We ran G0W0 with spin-orbit coupling on half-Heusler ZrPdPb (space group F-43m) and found that its computed VBM–CBM gap is 0.55 eV.

We ran HSE on (NO)(BF4) (space group Pnma) and found that its computed VBM–CBM gap is 4.96 eV.

We ran r²SCAN on ordered Mg0.5Zn0.5F2 (space group I-4m2) and found that its computed VBM–CBM gap is 5.29 eV.

When Ga2Ge2O7 (space group C2/m) is calculated with G0W0 with spin-orbit coupling, the computed VBM–CBM gap is 5.34 eV.